Calculated properties

According to optB88-vdW, CdPd [Pm-3m] (on the lattice of PdIn) (remark: without LO-TO splitting) has an ω_max(Γ) of 141 cm⁻¹.